Calculated properties

## elementary step SiH3CH3* → SiH2CH3* + H* on CoSi2(111) (Si termination) with N,N'-diisopropylacetamidinate pre-adsorbed at 1.3 per nm², 1.49 nm² cell, iPr-amd: N,N'-diisopropylacetamidinate
optB88-vdW//rev-vdW-DF2 results
remark: not checked against measurements
reaction energy relative to isolated adsorbed species, without coadsorbate interactions: -0.51 eV

## iridium (Ir) in Fm-3m, no. 225, brittle cleavage along a (111) sheet of Re solutes occupying Ir lattice sites, Re areal density 3.91 nm⁻², i.e. 1 per 4 in-plane primitive cells, uncharged cell, interlayer spacing 2.22 Å at the cut
RPBE on rescaled r²SCAN geometries results
remark: not checked against measurements
change in rigid work of separation per Re atom relative to the pure crystal: 0.56 eV
critical stress σc for rigid cleavage, estimated at the r²SCAN peak-stress opening: 39.5 GPa
relative change in maximum cleavage stress with respect to the pristine crystal, estimated at the separation where the r²SCAN traction peaks: 5.9 %

## m-hafnium oxide, substitutional nitrogen impurity at the oxygen site next to a substitutional niobium impurity at the hafnium site, charge -1, spin 1/2, on the O site with 4 Hf at a mean 2.20 Å, about C1 symmetry, nucleus: O with 3 Hf at 2.14 to 2.21 Å and 1 Nb at 2.19 Å, 2.19 Å from the atom with the most spin
DFT-HSE06 results
oxygen-17 hyperfine interaction tensor eigenvalue closest to zero: 3.85 MHz
¹⁷O HFC principal value Aii (second largest in magnitude): 6.25 MHz
largest-magnitude principal value of the ¹⁷O hyperfine tensor: -7.95 MHz
core spin-polarisation contribution to A_iso(¹⁷O): 1.81 MHz

## gas-phase reaction Zr(OH)3Cl + H2O → Zr(OH)4 + HCl
CCSD(T)//ωB97X-D3(BJ) results
remark: the same calculation in ωB97M-V missed its lab check on transition metals' reaction enthalpies
enthalpy of reaction at 298 K: 38.9 kJ mol⁻¹

## amorphous-phase ZrSiO4, one Ar atom, at the minimum-energy site of one simulation cell, centre 1.95 Å from the closest atom of the guest-free glass, closest contact Ar···O = 2.77 Å
r²SCAN+rVV10 results
remark: not checked against measurements; a learned potential made the glass; bonds of the glass change
solution energy E_sol (gas-phase reference, negative = bound): 0.33 eV
E_sol(with ZPE) − E_sol(without ZPE): 0.02 eV

## ZrC in Fm-3m, Co migration by the vacancy mechanism, on C's site, paired with a vacancy of C
PBEsol on r²SCAN geometries results
Co magnetic moment at the saddle point: 0 Bohr magnetons

## the aqueous cleavage of the Si-As bond of SiH2(OH)-AsH2 (a cluster model of arsenic-doped silicon) by HF2⁻ with NH4⁺, 3 further explicit waters, etchant at 1 mol/L, its parts already together, an alternative to the lowest path found, associative path
ωB97M-V/SMD//B3LYP-D4 results
remark: this method missed its lab check
effective activation Gibbs energy at 25 °C (maximum rise above the lowest preceding minimum, reactants included): 59.9 kJ mol⁻¹

## polar o-Hf0.5Zr0.5O2 co-doped with cation-site Y (12.5%) and anion-site F (6.25%), stress-free, single Hf14Zr14Y4O60F4 special quasirandom structure, collective polarization reversal through the nonpolar tetragonal intermediate
DFT (LDA) results
remark: the same calculation in r2SCAN+rVV10 missed its lab check; the tetragonal structure is distorted; real films switch at far lower fields
forward intrinsic coercive field (maximum-slope estimate from the switching path): 10.1 MV/cm
intrinsic Ec from the steepest slope of the path (backward): 10.4 MV/cm

## Ga at the Mo Σ3 (112) symmetric tilt GB with [1-10] tilt axis (bcc), areal solute density 1/0.73 nm⁻²
DFT-r2SCAN results
remark: only its sign was checked against measurements
change in Griffith work of interfacial separation per solute atom (Rice-Wang, negative if embrittling), solute at the energetically preferred site on either fracture surface: -1.22 eV
change in work of separation per unit area (solute at its most stable site on either fracture surface): -0.27 J/m²

## wurtzite aluminum nitride, substitutional lithium impurity at the aluminum site next to a substitutional titanium impurity at the aluminum site, charge 0, spin 1/2, about Cs symmetry, nucleus: Ti with 4 N at 1.84 to 1.93 Å, part of the defect, 4.97 Å from the atom with the most spin
r²SCAN on HSE06 geometries results
spin density integrated over the atom's Voronoi cell: 0.002 electrons

## amorphous 4:2:3 indium-gallium-zinc oxide, metal with a share of the trapped electrons at an O vacancy holding one H (charge -1; with two electrons trapped on metals)
r²SCAN ΔSCF results
remark: not checked against measurements; a learned potential made the glass; without the cell's charged background, about 0.2 eV higher per unit of positive charge; most sites may ionize in a larger cell; most sites are probably less stable than at charge +1
mean shift in Zn 2p core-electron binding energy (ΔCEBE) across 5 sites where the atom is zinc, measured from that element's average in the defect-free film: -0.07 eV
lowest Zn 2p chemical shift from the mean zinc binding energy in the defect-free film (5 sites where the atom is zinc): -0.31 eV
Zn 2p chemical shift with respect to the average Zn 2p binding energy in the defect-free film, highest of 5 sites where that atom is zinc: 0.18 eV

## a 4-atom Ag cluster on Rh(111), lowest heaped or upright form
DFT-PBEsol results
closest Ag···Ag contact within the cluster: 2.70 angstrom
d_min(Rh_surf): 2.69 angstrom
cluster charge by Bader (QTAIM) partitioning: 0.24 e
total Hirshfeld spin moment of the cluster: 0.0 Bohr magnetons
adhesion energy relative to the free cluster frozen in its supported geometry (positive = bound): 6.88 eV

## otherwise H-covered InN(0001), reaction H2(g) + Cl* → H* + HCl(g) (exchange with a surface group; the molecule's H atom bonds to the surface group's Cl atom, and the rest of the molecule stays on the surface) at a surface In atom, H on three top atoms in four, a neighbouring In bears H, 1.30 nm² cell
r²SCAN+rVV10 results
remark: not checked against measurements
pre-reaction adsorption energy, negative when bound: -0.20 eV
E_rxn (separated products vs. separated reactants): 1.38 eV

## HZO (HfZrO4) in Pc, no. 7, substitutional lanthanum impurity at the hafnium site next to an oxygen-site vacancy, polar orthorhombic phase, Hf and Zr in alternate (001) planes, charge 0, spin 1/2, on the O site with 2 Hf and 1 Zr at a mean 2.11 Å, about C1 symmetry, nucleus: Zr with 7 O at 2.04 to 2.27 Å, 3.53 Å from the atom with the most spin
DFT-HSE06 results
remark: the isotropic part is numerically unsure by about 3 MHz; the isotropic part lacks core polarization
zirconium-91 principal hyperfine coupling (smallest in magnitude): -13.1 MHz
intermediate-magnitude principal value of the ⁹¹Zr hyperfine tensor: -14.1 MHz
A(⁹¹Zr) principal value (largest in magnitude): -15.6 MHz

## amorphous InGaO_x (In/Ga = 1/2), Ga atom (bonded to 4 O at 1.82 to 1.87 Å), defect-free, melt-quenched sample 8
HSE06 on r²SCAN geometries results
remark: such values missed their lab check; a learned potential made the glass; the sign means little, as η is near 1
⁷¹Ga quadrupole coupling C_Q (eQV_zz/h): -9.7 MHz

## the product complex of the gas-phase ligand exchange TiHCpCl2 + AlH3 → TiH2CpCl + AlH2Cl, singlet
PW6B95-D3(BJ)//ωB97X-D3(BJ) results
remark: not checked against measurements
H_rel (298 K, separated reactants as zero): -146.1 kJ mol⁻¹

## hexagonal lanthanum oxide in P-3m1, no. 164, substitutional fluorine impurity at the oxygen site next to a substitutional silicon impurity at the lanthanum site, charge +2, at a 6-fold site of O, Cs symmetry, local vibrational mode: the highest of 4
DFT-r2SCAN results
mode kinetic energy fraction on the defect Si: 0.47
KE(O)/KE(mode) for O at 1.65 Å from defect Si (higher ratio of 2 such atoms): 0.33
mode kinetic energy fraction on O at 1.65 Å from the defect Si atom (lower value of 2 such neighbors): 0.16
angle between the c axis and the displacement of the defect Si atom: 88 deg

## alpha-quartz SiO2 in P3221, N on O's site next to S on O's site, charge 0, spin 1/2, about C1 symmetry, nucleus: N with 2 Si at 1.68 to 1.69 Å, part of the defect and with the most spin
DFT-HSE06 results
p-orbital spin population in the atom's PAW sphere: 0.490 electrons

## Cu replacing Ti at the Σ5 [001] tilt boundary with symmetric (210) boundary planes in NaCl-structure TiN, areal solute density 1/0.80 nm⁻²
DFT-PBEsol results
remark: not checked against measurements; the solute relaxes over 1 Å off that site
segregation energy at the most stable site, relative to a substitutional site in bulk TiN (negative = favorable segregation): -0.74 eV

## bare Al(111), Ti atom (bonded to 4 N, and to 2 Al of the surface) of intact adsorbed Ti(NMe2)4, coverage 0.91 per nm²
r²SCAN on r²SCAN+rVV10 geometries results
remark: partly dissociated, with a bond stretched by over 18%
Q_Bader of Ti (ground state): 1.84 e
QTAIM charge of Ti in the presence of the core hole, including the hole's charge: 1.43 e
increase in the adsorbate's Bader electron population with the core hole (an overestimate of the charge transfer): 1.17

## wurtzite ZnO with Ga on 4.17% of the cation sites and compensating vacancies on 2.08% of the cation sites, stress-free, one quasi-random Zn45Ga2O48 cell, uniform polarization reversal through the layered hexagonal structure
DFT (LDA) results
Psp (half the switching charge along c): 87.7 μC/cm²

## F on O's site in amorphous Ga-Zn oxide (Ga:Zn = 1:2)
HSE06 (relaxed in HSE06) results
remark: a learned potential made the glass; not checked against measurements; some of its traps are shallow in r2SCAN, and may ionise in a larger cell
site-to-site standard deviation of the +1/-1 thermodynamic transition level: 0.27 eV

## amorphous 1:1:4 indium-gallium-zinc oxide, Zn atom (with a share of the trapped electrons; neighbours O at 1.97, 2.05 and 2.07 Å; nearest metal Zn at 2.50 Å; 1.58 Å from the defect) at an O vacancy with one H 2.9 Å away (charge -1; as H on metal; the missing O was bonded to 4 Zn; the metals nearest to the vacant site are Zn at 1.1 Å, Zn at 1.6 Å, Zn at 2.2 Å, Zn at 3.2 Å and Zn at 3.3 Å)
r²SCAN ΔSCF results
remark: not checked against measurements; a learned potential made the glass; metals trap two of the electrons, and in HSE06 such forms are almost never as stable as charge +1; includes a lasting rearrangement of the glass; without the cell's charged background, about 0.2 eV higher per unit of positive charge
Zn 2p BE shift vs. mean Zn BE of the defect-free film: 0.07 eV

## rhombohedral Bi2Se3 in R-3m, interstitial B
DD-RSH-CAM results
closest boron–selenium distance, charge state +3: 2.07 angstrom
closest boron–selenium distance, charge state +1: 2.08 angstrom